First-principles data

We ran Boltzmann equation in r2SCAN on hexagonal GaLuO3 in P6_3cm and found that its off-diagonal share of the lattice thermal conductivity at room temperature from r2SCAN Boltzmann transport is 4.07 %, its lattice thermal conductivity anisotropy ratio κ_max/κ_min at room temperature (BTE, r2SCAN) is 1.21, its smallest principal value of the lattice thermal conductivity tensor at room temperature from the Boltzmann transport equation with r²SCAN is 14.31 W m-1 K-1, its r2SCAN Boltzmann-equation mean phonon linewidth relative to frequency at room temperature is 1.86 % and its orientationally averaged κ_lat at room temperature from r2SCAN is 15.29 W m-1 K-1.
When AgGaSnSe4 in I-4 is calculated with Boltzmann equation in r2SCAN+rVV10, the off-diagonal share of the lattice thermal conductivity at room temperature from r2SCAN Boltzmann transport is 2.84 %, the lattice thermal conductivity anisotropy ratio κ_max/κ_min at room temperature (BTE, r2SCAN) is 1.10, the smallest principal value of the lattice thermal conductivity tensor at room temperature from the Boltzmann transport equation with r²SCAN is 2.02 W m-1 K-1, the r2SCAN Boltzmann-equation mean phonon linewidth relative to frequency at room temperature is 1.98 %, the average lattice thermal conductivity at room temperature from the Boltzmann transport equation with r2SCAN is 2.09 W m-1 K-1 and the direction-averaged lattice thermal conductivity κ_L for 20 nm grains at room temperature from dispersion-corrected r2SCAN is 0.728 W m-1 K-1.
We ran Boltzmann equation in r2SCAN on triclinic GaZn3AgS5 in P1 and found that its off-diagonal share of the lattice thermal conductivity at room temperature from r2SCAN Boltzmann transport is 3.69 %, its lattice thermal conductivity anisotropy ratio κ_max/κ_min at room temperature (BTE, r2SCAN) is 1.38, its smallest principal value of the lattice thermal conductivity tensor at room temperature from the Boltzmann transport equation with r²SCAN is 4.04 W m-1 K-1, its r2SCAN Boltzmann-equation mean phonon linewidth relative to frequency at room temperature is 1.87 % and its orientationally averaged κ_lat at room temperature from r2SCAN is 4.68 W m-1 K-1.
When rhombohedral Ga10CaO16 in R3m is calculated with Boltzmann equation in r2SCAN, the off-diagonal share of the lattice thermal conductivity at room temperature from r2SCAN Boltzmann transport is 18.08 %, the lattice thermal conductivity anisotropy ratio κ_max/κ_min at room temperature (BTE, r2SCAN) is 1.36, the smallest principal value of the lattice thermal conductivity tensor at room temperature from the Boltzmann transport equation with r²SCAN is 3.91 W m-1 K-1, the r2SCAN Boltzmann-equation mean phonon linewidth relative to frequency at room temperature is 2.72 %, the average lattice thermal conductivity at room temperature from the Boltzmann transport equation with r2SCAN is 4.38 W m-1 K-1 and the average lattice thermal conductivity at room temperature for a grain size of 20 nm (r2SCAN) is 2.07 W m-1 K-1.